| compound | symmetry | theory | remark | result |
|---|---|---|---|---|
| LaRhP | I41md | r2SCAN | - | largest phonon frequency in the Brillouin zone 325 1/cm; phonon band centre 158 1/cm; θ_D (from mean phonon frequency) 302 K; largest phonon DOS gap 86 1/cm; zero-point vibrational energy (ZPVE) 29.3 meV atom⁻¹; heat capacity per unit mass at constant volume and 298 K 0.258 kJ/(kg K) |
| F₂Hg₃S₂ | No. 199 | r2SCAN | - | largest phonon frequency in the Brillouin zone 338 1/cm; highest Γ-point LO phonon wavenumber 331 1/cm; phonon band centre 149 1/cm; θ_D (from mean phonon frequency) 286 K; largest phonon DOS gap 65 1/cm; zero-point vibrational energy (ZPVE) 27.7 meV atom⁻¹ |
| Br₂NbS₂ | No. 12 | r2SCAN+rVV10 | - | largest phonon frequency in the Brillouin zone 595 1/cm; phonon band centre 211 1/cm; θ_D (from mean phonon frequency) 406 K; largest phonon DOS gap 222 1/cm; zero-point vibrational energy (ZPVE) 39.3 meV atom⁻¹; heat capacity per unit mass at constant volume and 298 K 0.353 kJ/(kg K) |
| CaO₇P₂Pd | No. 74 | r2SCAN | - | largest phonon frequency in the Brillouin zone 1277 1/cm; highest Γ-point LO phonon wavenumber 1277 1/cm; phonon band centre 485 1/cm; θ_D (from mean phonon frequency) 931 K; largest phonon DOS gap 130 1/cm; zero-point vibrational energy (ZPVE) 90.3 meV atom⁻¹ |
| Ca₃O₆Ta | No. 148 | r2SCAN | has imaginary modes; may be too low, without LO-TO splitting | largest phonon frequency in the Brillouin zone 742 1/cm |
| Li2CdGeO4 | Pmn21 | r2SCAN | - | largest phonon frequency in the Brillouin zone 802 1/cm; highest Γ-point LO phonon wavenumber 802 1/cm; phonon band centre 385 1/cm; θ_D (from mean phonon frequency) 738 K; largest phonon DOS gap 99 1/cm; zero-point vibrational energy (ZPVE) 71.5 meV atom⁻¹ |
| Ti3NiAl2N | Fd-3m | r2SCAN | - | largest phonon frequency in the Brillouin zone 549 1/cm; phonon band centre 301 1/cm; θ_D (from mean phonon frequency) 577 K; largest phonon DOS gap 43 1/cm; zero-point vibrational energy (ZPVE) 56.0 meV atom⁻¹; heat capacity per unit mass at constant volume and 298 K 0.536 kJ/(kg K) |
| GeSe2 | Fdd2 | r2SCAN+rVV10 | - | largest phonon frequency in the Brillouin zone 328 1/cm; highest Γ-point LO phonon wavenumber 328 1/cm; phonon band centre 160 1/cm; θ_D (from mean phonon frequency) 306 K; largest phonon DOS gap 35 1/cm; zero-point vibrational energy (ZPVE) 29.7 meV atom⁻¹ |
| CoF₆Rb₂ | No. 225 | r2SCAN+U | - | largest phonon frequency in the Brillouin zone 675 1/cm; highest Γ-point LO phonon wavenumber 675 1/cm; phonon band centre 264 1/cm; θ_D (from mean phonon frequency) 507 K; largest phonon DOS gap 114 1/cm; zero-point vibrational energy (ZPVE) 49.2 meV atom⁻¹ |
| O₄PbRa₂ | No. 139 | r2SCAN | - | largest phonon frequency in the Brillouin zone 607 1/cm; highest Γ-point LO phonon wavenumber 578 1/cm; phonon band centre 214 1/cm; θ_D (from mean phonon frequency) 410 K; largest phonon DOS gap 45 1/cm; zero-point vibrational energy (ZPVE) 39.8 meV atom⁻¹ |
| Li₄O₄Pb | No. 63 | r2SCAN | - | largest phonon frequency in the Brillouin zone 691 1/cm; highest Γ-point LO phonon wavenumber 691 1/cm; phonon band centre 384 1/cm; θ_D (from mean phonon frequency) 737 K; largest phonon DOS gap 49 1/cm; zero-point vibrational energy (ZPVE) 71.5 meV atom⁻¹ |
| L12 Pt₃Ti | No. 221 | r2SCAN | - | largest phonon frequency in the Brillouin zone 261 1/cm; phonon band centre 139 1/cm; θ_D (from mean phonon frequency) 266 K; largest phonon DOS gap 0 1/cm; zero-point vibrational energy (ZPVE) 25.8 meV atom⁻¹; heat capacity per unit mass at constant volume and 298 K 0.151 kJ/(kg K) |
| CuIn5S8 | C2 | r2SCAN | - | largest phonon frequency in the Brillouin zone 355 1/cm; highest Γ-point LO phonon wavenumber 355 1/cm; phonon band centre 191 1/cm; θ_D (from mean phonon frequency) 367 K; largest phonon DOS gap 58 1/cm; zero-point vibrational energy (ZPVE) 35.6 meV atom⁻¹ |
| F₁₁SrZr₂ | No. 72 | r2SCAN | has imaginary modes; may be too low, without LO-TO splitting | largest phonon frequency in the Brillouin zone 599 1/cm |
| CuO₄Ru | No. 88 | r2SCAN+rVV10 | has imaginary modes; may be too low, without LO-TO splitting | largest phonon frequency in the Brillouin zone 829 1/cm |
| stillwellite-type BBaO₅P | - | r2SCAN | - | largest phonon frequency in the Brillouin zone 1249 1/cm; highest Γ-point LO phonon wavenumber 1249 1/cm; phonon band centre 528 1/cm; θ_D (from mean phonon frequency) 1014 K; largest phonon DOS gap 44 1/cm; zero-point vibrational energy (ZPVE) 98.3 meV atom⁻¹ |
| Sr2Mg12Sn7 | P-3 | r2SCAN | has imaginary modes; may be too low, without LO-TO splitting | largest phonon frequency in the Brillouin zone 269 1/cm |
| FeH₆Mg₂ | No. 225 | r2SCAN | - | largest phonon frequency in the Brillouin zone 2004 1/cm; phonon band centre 848 1/cm; θ_D (from mean phonon frequency) 1627 K; largest phonon DOS gap 772 1/cm; zero-point vibrational energy (ZPVE) 157.8 meV atom⁻¹; heat capacity per unit mass at constant volume and 298 K 0.945 kJ/(kg K) |
| O₂V(B) | No. 12 | r2SCAN+U | has imaginary modes; may be too low, without LO-TO splitting | largest phonon frequency in the Brillouin zone 913 1/cm |
| CK₃O₈V | No. 8 | r2SCAN | - | largest phonon frequency in the Brillouin zone 1628 1/cm; highest Γ-point LO phonon wavenumber 1628 1/cm; phonon band centre 413 1/cm; θ_D (from mean phonon frequency) 792 K; largest phonon DOS gap 290 1/cm; zero-point vibrational energy (ZPVE) 76.8 meV atom⁻¹ |
| K2Ni3S4 | Fddd | r2SCAN | - | largest phonon frequency in the Brillouin zone 380 1/cm; phonon band centre 207 1/cm; θ_D (from mean phonon frequency) 397 K; largest phonon DOS gap 17 1/cm; zero-point vibrational energy (ZPVE) 38.5 meV atom⁻¹; heat capacity per unit mass at constant volume and 298 K 0.531 kJ/(kg K) |
| Ba₃CaO₆Pd | No. 167 | r2SCAN | - | largest phonon frequency in the Brillouin zone 564 1/cm; highest Γ-point LO phonon wavenumber 564 1/cm; phonon band centre 272 1/cm; θ_D (from mean phonon frequency) 522 K; largest phonon DOS gap 10 1/cm; zero-point vibrational energy (ZPVE) 50.6 meV atom⁻¹ |
| ordered SnTe₀.₂₅S₀.₇₅ | No. 6 | r2SCAN+rVV10 | - | largest phonon frequency in the Brillouin zone 296 1/cm; highest Γ-point LO phonon wavenumber 296 1/cm; phonon band centre 132 1/cm; θ_D (from mean phonon frequency) 254 K; largest phonon DOS gap 14 1/cm; zero-point vibrational energy (ZPVE) 24.6 meV atom⁻¹ |
| Ba₃NaS₆Ta | No. 167 | r2SCAN+rVV10 | - | largest phonon frequency in the Brillouin zone 374 1/cm; phonon band centre 167 1/cm; θ_D (from mean phonon frequency) 321 K; largest phonon DOS gap 40 1/cm; zero-point vibrational energy (ZPVE) 31.1 meV atom⁻¹; heat capacity per unit mass at constant volume and 298 K 0.318 kJ/(kg K) |